With PET-MAD-S 1.6 (machine-learned potential), we obtain for InLiNb₂Ru₄ (No. 123) a ΔE_mix vs. Fm3̄m NbRu₂Li and Fm3̄m NbRu₂In of -10.96 meV/atom.